{"formula": "D022 TaPd3", "sg": "I4/mmm", "case": "+3% biaxial (001) strain at constant perpendicular cell length", "xc": "r2SCAN", "remark": "without LO-TO splitting", "top optical phonon [cm-1]": 182}
{"formula": "Cd5Al3", "sg": "P4/mmm", "xc": "r2SCAN", "density [g/cm³]": 6.688, "mean distance to the nearest neighbour [Å]": 3.013, "lattice constant a [Å]": 6.066, "lattice constant c [Å]": 4.339, "mean distance from the Cd site to its first shell of neighbours [Å]": 3.190}